Calculated properties

Crystal; System; Method; Remark; Result
reaction W(CH3C(CH2)(CH3)N)* → W* + CH3C(CH2)(CH3)N* on Si-terminated tetragonal WSi2(112); -; r2SCAN+rVV10//rev-vdW-DF2; this method puts whole depositions too far uphill; energy change of the surface reaction, each species adsorbed on its own 0.48 eV
non-crystalline RuO2 skin on Ru(0001) carrying 3.8 OH groups per nm² (native oxide of ruthenium, modelled); "reaction MoCl5 → MoCl4* + Cl* at a full inhibitor layer of acetic acid (bound by AcOH + OH* → C2H3O2* + H2O; 3.8 per nm²), 1.57 nm² cell"; r2SCAN+rVV10; "not checked against measurements; its electronic state is in doubt; one patch of a glass that a learned potential made; other bonds change too"; ΔE, separated reactants → adsorbed products -2.12 eV
ligand-loss step Al(N(CH3)2)3Br(ad) → Al(N(CH3)2)2Br(ad) + N(CH3)2(ad) on the Al/Sc-terminated Al3Sc(111) slab; -; RPBE//rev-vdW-DF2; this method puts whole depositions too far uphill; energy change of the surface reaction, each species adsorbed on its own -0.32 eV
C2H4(a) → CH2CH(a) + H(a) on the Al-terminated (110) face of Al3Ti; -; rev-vdW-DF2; not checked against measurements; energy change of the surface reaction, each species adsorbed on its own 0.11 eV
CO* -> C* + O* on Si-terminated NbSi2(10-12); -; RPBE//rev-vdW-DF2; "not checked against measurements; the surface itself rearranges"; energy change of the surface reaction, each species adsorbed on its own -0.53 eV
the reaction CH3CH2CHC* → CH3CHCHC* + H* on Rh(211); -; RPBE//rev-vdW-DF2; not checked against measurements; energy change of the surface reaction, each species adsorbed on its own -0.31 eV
a-SiO2 with a surface OH coverage of 4.1 per nm²; "reaction [C2H2N3]* + Mo(CO)6 → [C2H2N3]Mo(CO)5* + CO at a full inhibitor layer of 1,2,4-triazole (bound by triazole + OH* → C2H2N3* + H2O; 3.4 per nm²), 1.45 nm² cell"; rev-vdW-DF2//r2SCAN+rVV10; "not checked against measurements; one patch of a glass that a learned potential made; the slab has a lower form"; "ΔE, separated reactants → adsorbed products 0.08 eV; ΔE_rxn (separated reactants → separated products) 0.25 eV"
amorphous Si3N4 film surface with NH2 and NH site densities of 4.3 and 4.3 nm⁻², respectively; "reaction N-H* + HfCl4 → N-HfCl3* + HCl at a full inhibitor layer of benzotriazole (bound by benzotriazole + NH2* → C6H4N3* + NH3; 3.4 per nm²), 1.16 nm² cell"; optB88-vdW//r2SCAN+rVV10; "not checked against measurements; its edge-sharing tetrahedra may be unusually reactive; one patch of a glass that a learned potential made; the slab has a lower form"; ΔE_rxn (separated reactants → separated products) 0.41 eV
a-SiN:H with 20 at.% H (Si44N62H26 model); reaction Si-H + HF → Si-F + H2 of one molecule with one Si-H bond, at one 1.48 Å bond picked for a low transition state, with the attacked Si bonded to H at 1.48, N at 1.71, N at 1.76 and N at 1.79 Å, and the leaving H to 1 Si; r2SCAN on r2SCAN+rVV10 geometries; "the same calculation in r2SCAN+rVV10 missed its lab check on reaction energies; the glass is a bond-switching model"; reaction energy ΔE (from the isolated molecule and bare glass, byproduct released as gas, negative if favorable) -1.49 eV
a-HfO2 with a surface OH coverage of 6.7 per nm²; "reaction Ru(tmm)(CO)3 → Ru(tmm)(CO)2* + CO (Ru(tmm)(CO)3 = tricarbonyl(trimethylenemethane)ruthenium) at a full inhibitor layer of aniline (bound by aniline + OH* → C6H6N* + H2O; 4.2 per nm²), less one molecule per cell,, 1.19 nm² cell"; rev-vdW-DF2//r2SCAN+rVV10; "not checked against measurements; one patch of a glass that a learned potential made"; ΔE_rxn (separated reactants → separated products) 1.85 eV
reaction Ti(CH3CH(CH3)O)* → Ti* + CH3CH(CH3)O* on Si-terminated C54-TiSi2(111); -; rev-vdW-DF2; this method puts whole depositions too far uphill; energy change of the surface reaction, each species adsorbed on its own 0.94 eV
bare Pt(111) surface; "reaction SiMe2(NMe2)2 → C6H17N2Si* + H* (by C-H scission; SiMe2(NMe2)2 = bis(dimethylamino)dimethylsilane), 1.07 nm² cell"; optB88-vdW//r2SCAN+rVV10; "not checked against measurements; its electronic state is in doubt"; ΔE, separated reactants → adsorbed products -1.82 eV
the reaction Al(CH3)I2* → AlI2* + CH3* on Al-terminated γ-TiAl(110); -; optB88-vdW//rev-vdW-DF2; this method puts whole depositions too far uphill; energy change of the surface reaction, each species adsorbed on its own 0.18 eV
organosilica glass (SiCOH) with Si:CH3 = 3:2 (model composition Si27C18O45H54); reaction Si-CH3 + H2 → Si-H + CH4 of one molecule with one Si-CH3 bond, at one 1.83 Å bond picked as typical, with the attacked Si bonded to 3 O and 1 C, and the leaving C to 3 H and 1 Si at angles of 109°, 111° and 112° to the bond; PBE0-D3(BJ) on r2SCAN+rVV10 geometries; "the same calculation in r2SCAN+rVV10 missed its lab check on reaction energies; the glass is a bond-switching model"; reaction energy ΔE (from the isolated molecule and bare glass, byproduct released as gas, negative if favorable) -0.09 eV
decomposition of chemisorbed or physisorbed CH3C(N)N to surface-bound CH3CN and N on Al/Co-terminated CoAl(110); -; RPBE//rev-vdW-DF2; not checked against measurements; energy change of the surface reaction, each species adsorbed on its own -0.32 eV
the reaction HCHO* → CH2* + O* on W(110); -; rev-vdW-DF2; not checked against measurements; energy change of the surface reaction, each species adsorbed on its own -1.69 eV
elementary step CCC(C)O* + * → CCO* + C2* on Mo(321); -; RPBE//rev-vdW-DF2; not checked against measurements; energy change of the surface reaction, each species adsorbed on its own -0.56 eV
amorphous Al2O3 with 7.2 OH per nm²; "reaction AcOH → OAc* + H* (by O-H scission; AcOH = acetic acid), 1.11 nm² cell"; HSE06-D3(BJ)//r2SCAN+rVV10; "not checked against measurements; one patch of a glass that a learned potential made; the slab has a lower form"; ΔE, separated reactants → adsorbed products, annealed surface -1.40 eV
Cu(100) + 1.0 I nm⁻² (terrace); etch step *Cu + *I → CuI(g) (the Cu is an adatom, and takes I from the terrace), 1.01 nm² cell; rev-vdW-DF2//r2SCAN+rVV10; not checked against measurements; "energy of reaction with the products at infinite separation 3.06 eV; ΔE_rxn (to adsorbed products) 0.09 eV; desorption energy of the volatile product 2.96 eV"
4H-SiC(0001) with single-bilayer steps and hydrogen passivation everywhere but the reaction site; "reaction PH2* → PH* + H* (decomposition of an adsorbed fragment; the group's H moves to a surface C atom that is two bonds from its site) at two neighbouring atoms of a step's edge (C-PH2 and bare C), 2.62 nm² cell"; HSE06-D3(BJ)//r2SCAN+rVV10; not checked against measurements; net energy change on reaction, ΔE -1.09 eV
surface reaction HfNCl(ads) → HfN(ads) + Cl(ads) on HfN(100) with mixed Hf/N termination; -; optB88-vdW//rev-vdW-DF2; "this method puts whole depositions too far uphill; the program warned about an electronic state"; energy change of the surface reaction, each species adsorbed on its own 0.36 eV
SiIOC(CH3)(CHC(CH3)(O))_ad → acac_ad + SiI_ad on RhSi(011) (MnP prototype, Si termination, b < a < c); acac: acetylacetonate; RPBE//rev-vdW-DF2; not checked against measurements; energy change of the surface reaction, each species adsorbed on its own 0.78 eV
decomposition of chemisorbed or physisorbed CH2OH to surface-bound HCHO and H on Al/Ni-terminated NiAl(110); -; r2SCAN+rVV10//rev-vdW-DF2; not checked against measurements; energy change of the surface reaction, each species adsorbed on its own -0.54 eV
reaction iPr-amd* + O* → CH3CH(CH2)NC(CH3)NCH(CH3)CH3* + OH* on Co(0001); iPr-amd: N,N'-diisopropylacetamidinate; r2SCAN+rVV10//rev-vdW-DF2; not checked against measurements; energy change of the surface reaction, each species adsorbed on its own -0.17 eV
dissociation of adsorbed CHNH into adsorbed CH and NH on Si-terminated ZrSi2(021) (lattice parameters c < a < b); -; RPBE//rev-vdW-DF2; not checked against measurements; energy change of the surface reaction, each species adsorbed on its own -1.08 eV
Si(001)-(2×1) with SB steps having rebonded edges and H passivation away from the reaction site; reaction Br* + H* → HBr(g) (recombinative desorption) at two neighbouring rebonded atoms at a step's foot (Si-Br and Si-H), 4.73 nm² cell; rev-vdW-DF2//r2SCAN+rVV10; not checked against measurements; "E_rxn to fully separated products 3.18 eV; reaction energy with products still adsorbed 2.79 eV; desorption energy of the gas-phase product 0.39 eV"
hydrogen-covered Si(001)-(2×1) surface, apart from the reaction site, with one antimony atom in the nearest equivalent top-layer site that has no bond to the reaction site; reaction Cl* + H* → HCl(g) (recombinative desorption) at the two atoms of one dimer (Si-Cl and Si-H), no H on Sb, 2.36 nm² cell; RPBE//r2SCAN+rVV10; not checked against measurements; "E_rxn to fully separated products 2.49 eV; reaction energy with products still adsorbed 2.54 eV; desorption energy of the gas-phase product -0.05 eV"
pristine TiN(100); "reaction Mo(cht)(CO)3 → MoC10H8O3* (in which its C bonds to the surface's N; Mo(cht)(CO)3 = tricarbonyl(cycloheptatriene)molybdenum), 1.16 nm² cell"; RPBE//r2SCAN+rVV10; not checked against measurements; ΔE, separated reactants → adsorbed products 0.91 eV
2×1 reconstruction of the Si0.5Ge0.5 (100) surface terminated with one chlorine per dimerized atom; reaction Cl* + B2H6 → H* + B2H5Cl, 1.22 nm² cell; r2SCAN+rVV10; "not checked against measurements; one random arrangement of the alloy"; "ΔE, separated reactants → adsorbed products 0.18 eV; ΔE_rxn (separated reactants → separated products) 0.26 eV; E_des of the gaseous product 0.08 eV"
bare Ru(0001); "reaction MoO2Cl2 → MoO2Cl* + Cl* at a full inhibitor layer of pyridine (bound by pyridine → pyridine*; 2.5 per nm²), 1.57 nm² cell"; optB88-vdW//r2SCAN+rVV10; "not checked against measurements; the inhibitors move aside, over an unknown barrier"; ΔE, separated reactants → adsorbed products -2.78 eV
surface reaction MoOBr4_ads → MoOBr3_ads + Br_ads on tetragonal MoSi2(110) terminated by both Mo and Si atoms; -; rev-vdW-DF2; this method puts whole depositions too far uphill; energy change of the surface reaction, each species adsorbed on its own -0.68 eV
decomposition of adsorbed SiF2CH3 to adsorbed CH3 and adsorbed SiF2 on Ni/Si-terminated NiSi(111); -; optB88-vdW//rev-vdW-DF2; not checked against measurements; energy change of the surface reaction, each species adsorbed on its own -0.33 eV